Simulation summary

TiSi2 (space group Fddd), He trapped at a vacancy of Si, He next to 1 Ti | r2SCAN meta-GGA | d$_{min}$(He-Ti): 1.91 Å | off-centre distance of helium from the closest ideal silicon site (vacated): 0.60 Å